Task: estimate the r2SCAN meta-GGA result for HgCd₃Te₄ (No. 215).
Answer: logarithmic mean energy of the phonons that couple with 0.1 holes per atom in r2SCAN 3.7 meV